formula & space group & case & method & remark & density of states within about 0.2 eV of the Fermi level [states/eV per atom] \\
\hline
ZrSi2 (zirconium disilicide) & Fddd & - & r2SCAN & - & 0.309 \\
AlVSe4 & P2/m & 2D slab, thickness of 2 layers & LDA (VWN) & doubtful & 0.392 \\